DFT results

harmonic transition-state theory on rev-vdW-DF2 predicts that the elementary step SiH2OC(CH3)(CHC(CH3)(O))* → SiHOC(CH3)(CHC(CH3)(O))* + H* over the Si-terminated NiSi2(111) slab (remark: this method missed its lab check on barriers) has a log10 of the rate constant of the forward reaction in s⁻¹ at 200 °C of 7.7, a log10 of the rate constant of the forward reaction in s⁻¹ at 300 °C of 8.6, a log10 of the rate constant of the forward reaction in s⁻¹ at 400 °C of 9.2 and a log10 kb (s⁻¹ per site, unit coverages) at 300 °C of 7.0.

harmonic transition-state theory on r2SCAN+rVV10//rev-vdW-DF2 gives the reaction AlH(Cp)* → AlH* + (Cp)* on Al-terminated RuAl(100) (remark: the same calculation in rev-vdW-DF2 missed its lab check on barriers; DFT didn't follow the whole path) a log10 of the rate constant of the forward reaction in s⁻¹ at 200 °C of 6.9, a log10 of the rate constant of the forward reaction in s⁻¹ at 300 °C of 7.9, a log10 of the rate constant of the forward reaction in s⁻¹ at 400 °C of 8.6 and a log10 kb (s⁻¹ per site, unit coverages) at 300 °C of 9.2.

harmonic transition-state theory on RPBE//rev-vdW-DF2 gives the reaction CH2C* → CH2* + C* on Si-terminated HfSi(210) (axes b < c < a) a log10 of the rate constant of the forward reaction in s⁻¹ at 200 °C of -9.5, a log10 of the rate constant of the forward reaction in s⁻¹ at 300 °C of -5.6 and a log10 of the rate constant of the forward reaction in s⁻¹ at 400 °C of -2.8.

harmonic transition-state theory on RPBE//rev-vdW-DF2 predicts that the reaction Al(C2H5)Br* → AlBr* + C2H5* on Al/Sc-terminated Al3Sc(111) has a log10 of the rate constant of the forward reaction in s⁻¹ at 200 °C of -1.3, a log10 of the rate constant of the forward reaction in s⁻¹ at 300 °C of 0.9, a log10 of the rate constant of the forward reaction in s⁻¹ at 400 °C of 2.5 and a log10 kb (s⁻¹ per site, unit coverages) at 300 °C of 5.2.